First-principles data

NH2 adlayer on Si-terminated TaSi2(10-12), surface cell area 1.53 nm² by rev-vdW-DF2 (remark: not checked against measurements; the surface itself rearranges; lies above a mixture of thinner and denser layers in rev-vdW-DF2) -> average formation energy per adsorbate with respect to NH3 and H2 gases, 13.8 adsorbates/nm² -0.39 eV
calcium- and zirconium-codoped wurtzite AlN, with 25% and 25% of cation sites occupied, respectively, 0 GPa, Al24Ca12Zr12N48 quasirandom supercell, single configuration, one polar domain by r2SCAN+rVV10 (remark: not checked against measurements) -> elastic constant C11 217 GPa, elastic constant C12 128 GPa, elastic constant C13 102 GPa, elastic constant C33 140 GPa, elastic constant C44 76 GPa
magnesium- and hafnium-codoped wurtzite AlN, with 8.33% and 8.33% of cation sites occupied, respectively, (0001)-oriented film at 0% biaxial strain, single Al40Mg4Hf4N48 special quasirandom structure by r2SCAN+rVV10 (remark: this method missed its lab check) -> piezoelectric coupling coefficient kt^2 11.1 %
Pca2₁ Hf0.5Zr0.5O2 with 3.12% Mn on cation sites, compensated by vacancies on 1.56% of O sites, zero stress, one Zr16Hf15MnO63 special quasirandom structure (SQS) by r2SCAN (remark: not checked against measurements) -> calculated bandgap (counting any defect levels) 2.2 eV
BCl3 adsorbed on the clean m-ZrO2(-111) surface, molecularly adsorbed at 0.75 per nm² by RPA@PBEsol//r2SCAN+rVV10 (remark: not checked against measurements) -> adsorption energy E_ads (negative = exothermic) -2.64 eV
Mg on In's site in free-standing monolayer InSe by r2SCAN+rVV10 (remark: not checked against measurements) -> formation energy when neutral (from hcp Mg and solid In) 0.00 eV
F dopant at the O site of amorphous In-Ga-O with cation ratio In:Ga = 1:5, O position with first-shell Ga at 1.84, 1.84, 1.92 Å in the undefected host, EF at the CB minimum, (1/2)F2 and (1/2)O2 as energy references by HSE06 (relaxed in HSE06) (remark: a learned potential made the glass; not checked against measurements; one site in one model) -> E_form, charge state +1 0.78 eV, E_form, charge state -1 1.10 eV
the gas-phase dissociation Rh(O)H2 → Rh(O)H + H by ωB97M-V//ωB97X-D3(BJ) (remark: not checked against measurements) -> BDE(0 K) 2.46 eV
amorphous In-Zn oxide (In:Zn = 1:1), Zn atom (bonded to 3 O; to 4 O without the defect; 3.11 Å from the defect) at interstitial H (charge -1; as a hydroxyl; nearest metals In at 2.6 Å, In at 2.7 Å, In at 2.7 Å, Zn at 2.9 Å and Zn at 3.1 Å) by LAK on r2SCAN geometries (remark: such values missed their lab check; a learned potential made the glass; metals trap two of the electrons, and in HSE06 such forms are almost never as stable as charge +1; includes a lasting rearrangement of the glass) -> ⁶⁷Zn quadrupolar coupling constant C_Q 20.7 MHz
2H-AlN, H interstitial defect (H_i), charge state -1 by r2SCAN -> on-site force constant of H along the softest direction 6.8 eV/Å², intermediate principal value of the onsite force-constant tensor Φii of the hydrogen atom 10.5 eV/Å², H self-force constant along the stiffest principal axis 10.5 eV/Å²
H at an interstitial site near the interface between HfO2/SiO2 and strained Si0.75Ge0.25(001) (in-plane lattice parameter of Si), 0.5 Å inside Si0.75Ge0.25 from interface 4, where its bottom (001) surface meets SiO2, bonds to 1 Si in charge state +1 and to 1 Si in charge state -1 by HSE06 (remark: one site in one model; this method missed its lab check) -> effective U for charge state 0 -0.42 eV
amorphous In-Ga-Zn oxide (In:Ga:Zn = 5:1:3), O atom (of a hydroxyl; neighbours In at 2.21 Å (which has 6 O), In at 2.25 Å (5 O), In at 2.37 Å (6 O); H at 1.000 Å; 1.0 Å from the defect) at interstitial H (charge +1; as a hydroxyl; nearest metals Zn at 2.3 Å, In at 2.6 Å, In at 2.7 Å, In at 2.8 Å and In at 2.9 Å), 1 eV broadening, energy scale calibrated to ZnO's measured peak by r2SCAN with a full core hole (remark: not checked against measurements; a learned potential made the glass) -> oxygen K-edge photoabsorption cross section at peak 1 of 3 0.80 Mb, cross section at the 2nd of 3 maxima in the O K-edge NEXAFS 0.76 Mb, peak absorption cross section σ_peak at the oxygen K edge (3rd peak out of 3) 1.08 Mb
interstitial H in a non-crystalline In-Ga-Zn mixed oxide (In:Ga:Zn = 2:1:2 by moles of metal) by DD-PBE0 (remark: a learned potential made the glass; not checked against measurements) -> RMS deviation of the transition level E(+1/-1) from its site average (only the hydride considered at q = -1) 0.18 eV
product complex (PC) for the ligand exchange AlH(CH3)2(g) + AlI3(g) → AlH(CH3)I(g) + Al(CH3)I2(g), spin singlet by ωB97X-D3(BJ) -> d(Al–C) for the bond broken by the reaction 4.15 Å, bond order (Mayer) of the Al–C bond broken on going from reactants to products 0.00, d(Al–I) for the bond broken by the reaction 4.40 Å, bond order (Mayer) of the Al–I bond broken on going from reactants to products 0.00, Al-I bond distance (bond that forms during the reaction) 2.46 Å, MBO of the Al–I bond that forms in the reaction 1.17
Al(CH3)3* on Cu(111) by detailed balance with unit sticking on rev-vdW-DF2 (remark: this method missed its lab check on binding energies) -> common logarithm of the desorption rate coefficient k_des in s⁻¹ at 200 °C 8.6, common logarithm of the desorption rate coefficient k_des in s⁻¹ at 300 °C 9.9, common logarithm of the desorption rate coefficient k_des in s⁻¹ at 400 °C 10.8
amorphous HfO2 surface with an OH density of 6.7 nm⁻², reaction O-[C3H9Si]* + MoO2Cl2 → O-MoOCl2(O[C3H9Si])* at a full inhibitor layer of (dimethylamino)trimethylsilane (bound by SiMe3(NMe2) + H* → SiC3H9* + C2H7N; 2.5 per nm²), less one molecule per cell,, 1.19 nm² supercell, gas pressure 10 Pa by transition-state theory on r2SCAN+rVV10 (remark: not checked against measurements; one patch of a glass that a learned potential made; with estimated vibrations) -> log₁₀ of the net reaction rate per surface site (s⁻¹) at 250 °C, side reactions ignored -8.0, log₁₀ of the net reaction rate per surface site (s⁻¹) at 400 °C, side reactions ignored -5.9, log₁₀ of the net reaction rate per surface site (s⁻¹) at 550 °C, side reactions ignored -5.4
MgO (Fm-3m, no. 225), pure shear stress on the (111) plane in the [1-10] direction by r2SCAN -> true shear stress τ at γ = 1.4% 1.73 GPa, true shear stress τ at γ = 3.5% 4.29 GPa, true shear stress τ at γ = 7% 8.32 GPa, true shear stress τ at γ = 10.5% 11.9 GPa, true shear stress τ at γ = 14% 14.8 GPa
the gas-phase dissociative electron attachment e⁻ + MoCl4(NEtMe) → MoCl3(NEtMe) + Cl⁻ by r2SCAN-D4//ωB97X-D3(BJ) (remark: not checked against measurements) -> minimum energy thermochemically required for the reaction at 0 K -1.01 eV
MoF6 adsorbed on the Mo(110) surface precovered with 3.6 × 10^14 C2H5/cm², surface cell area 1.12 nm² by r2SCAN+rVV10//rev-vdW-DF2 (remark: the same calculation in rev-vdW-DF2 missed its lab check on clean surfaces; the layer rearranges into a higher form than its reference, and a lower one may exist) -> E_ads (negative if bound) -3.81 eV
Si (Fd-3m, no. 227), PKA on the Si sublattice, PKA coordinated by 4 Si, 144-atom supercell, 0 K, recoil direction [0.29 0 -1], 44° from the direction to a bonded neighbor, impact parameter 1.4 Å with the Si atom 4.3 Å ahead, single trajectory, PKA energy 24.8 eV by r2SCAN molecular dynamics -> instantaneous KE of the primary recoil (t = 36.24 fs) 3.62 eV, instantaneous KE of the primary recoil (t = 55.14 fs) 0.33 eV, instantaneous KE of the primary recoil (t = 82.2 fs) 0.34 eV
GaN (P63mc, no. 186), wurtzite-type, sheared along [0001] on (10-10) with the remaining stresses relaxed to zero by r2SCAN (remark: past the first instability in r2SCAN) -> interatomic distance of the most elongated Ga-N neighbor pair at 35% applied shear strain 2.169 Å, interatomic distance of the most elongated Ga-N neighbor pair at 36.8% applied shear strain 2.171 Å
the aqueous oxidation of the Si-Si bond of Si(AsH2)(SiH3)(OH)-SiH3 (a cluster model of silicon with arsenic) by H2O2, 3 further explicit waters, etchant at 1 mol/L, multistep oxidation by ωB97M-V/SMD//B3LYP-D4 (remark: this method missed its lab check) -> Gibbs free energy of association of the separated reactants into the reactant complex at 25 °C 22.5 kJ/mol, ΔG(separated reactants → intermediate adduct) at 25 °C 82.7 kJ/mol, TS2 free energy relative to the sum of the isolated reactants (Si-O forms as Si-Si and O-O break with H transfer, T = 25 °C) 108.9 kJ/mol, ΔG(separated reactants → product complex) at 25 °C -503.9 kJ/mol
gas-phase ion-pair formation e⁻ + ScH(OMe)2 → Sc(OMe)2⁺ + H⁻ + e⁻ by PBE0-D3(BJ)//ωB97X-D3(BJ) (remark: not checked against measurements) -> minimum energy thermochemically required for the reaction at 0 K 8.03 eV
rutile TiO2 with 1 Y for Ti and 1 interstitial Li in 8 formula units, lowest arrangement found, stress-free, space group P1, the ideal rutile cell's axes a ≤ b by LDA (remark: the same calculation in PBEsol on the r2SCAN+rVV10 structure missed its lab check) -> ε∞ along a 5.87, ε∞ along b 6.10, optical dielectric constant along the c axis 7.12
zinc-blende GaAs, H interstitial defect (H_i), charge state -1 by r2SCAN -> distance between H and its nearest Ga neighbour 1.67 Å, radial force constant of the shortest H–Ga pair 6.2 eV/Å², 2nd to 4th shortest H–Ga interatomic distance 2.47 Å, k_stretch(H–Ga) for the 2nd–4th closest Ga atoms to H -0.6 eV/Å², distance between H and its 3 nearest As neighbours 2.89 Å, spring constant along the H–As axis for each of the 3 nearest As atoms 1.3 eV/Å²
4H-SiC (P63mc, no. 186), H–vacancy defect pair (H_i–V_Si), 4H polytype, charge -1, spin 1, on the hexagonal site of Si, about C3v symmetry, nucleus: Si with 4 C at 1.83 to 1.90 Å, 1.83 Å from the atom with the most spin, mean of 3 alike by HSE06 (remark: the isotropic part lacks core polarization) -> Fermi-contact hyperfine coupling a for silicon-29 12.6 MHz, b(²⁹Si) (A∥ = a + 2b) 0.10 MHz
an isolated pair of neutral La atoms, lowest electronic state found, relative to the separate atoms by scalar-relativistic MP2 (remark: not checked against measurements; less sure, as one determinant describes the pair poorly) -> interaction energy at a separation of 1.3 Å 116.9 eV
amorphous In-Ga-Zn-O (In:Ga:Zn = 4:2:3), O atom (bonded to 4 In; 3.98 Å from the defect) at an O vacancy holding one H (charge -1; as H on metal; the missing O was bonded to 2 In and 1 Zn; nearest metals In at 1.7 Å, In at 2.1 Å, Zn at 2.1 Å, In at 3.4 Å and In at 3.5 Å) by HSE06 on r2SCAN geometries (remark: such values missed their lab check; a learned potential made the glass; metals trap two of the electrons, and in HSE06 such forms are almost never as stable as charge +1; the sign means little, as η is near 1) -> nuclear quadrupole coupling constant C_Q of ¹⁷O 3.40 MHz
amorphous In-Ga-Zn-O (In:Ga:Zn = 1:3:6), O atom (bonded to 1 Ga and 3 Zn at 1.89 to 2.20 Å), defect-free, melt-quenched sample 1 by r2SCAN with semicore states (remark: such values missed their lab check; a learned potential made the glass) -> nuclear quadrupole coupling constant C_Q of ¹⁷O 2.87 MHz
MoPt (Pmma, no. 51) by LAK (remark: not checked against measurements) -> specific Sharvin conductance, (111) plane 0.797 ×10¹⁵ S/m², average Sharvin conductance per unit area over all plane orientations 0.704 ×10¹⁵ S/m²
LaIrIn2 (Cmcm, no. 63), r²SCAN geometry, a < c < b setting by r2SCAN + SOC + Boltzmann transport with a constant mean free path (remark: the same calculation in r2SCAN missed its lab check; the mean Hall coefficient's sign depends on the scattering that is assumed) -> ordinary Hall coefficient R0 at 295 K in a weak field parallel to a (negative for electron-like carriers) -6.98 ×10⁻¹⁰ m³/C, low-field ordinary Hall constant at 295 K for a field applied along the b direction (positive if hole-like) 1.05 ×10⁻¹⁰ m³/C, low-field ordinary RH (295 K, H ∥ c) -2.33 ×10⁻¹⁰ m³/C, direction-averaged ordinary low-field Hall coefficient RH at 295 K (negative for electrons) -2.75 ×10⁻¹⁰ m³/C
atomic N on the Ru(0001) surface, the most weakly bound atom of an adsorbed layer of 5.2 N atoms/nm² (3 per cell), with the others left on the surface, most stable site by rev-vdW-DF2 -> max. host atom displacement (combined effect of all N in the cell) 0.05 Å, substrate distortion energy E_dist per cell from all nitrogen atoms combined 0.16 eV